Simulation summary

amorphous gallium zinc oxide with an atomic Ga:Zn ratio of 2:1, O atom (bonded to 2 Ga and 1 Zn; 2.35 Å from the defect) at an O vacancy holding two H (charge +2; as one H on metal and a hydroxyl; the missing O was bonded to 2 Ga and 1 Zn; nearest metals Zn at 1.7 Å, Ga at 1.8 Å, Ga at 3.1 Å, Ga at 3.3 Å and Ga at 3.3 Å)
functional: LAK on r²SCAN geometries
remark: such values missed their lab check; a learned potential made the glass; includes a lasting rearrangement of the glass
NQCC C_Q for ¹⁷O: -3.67 MHz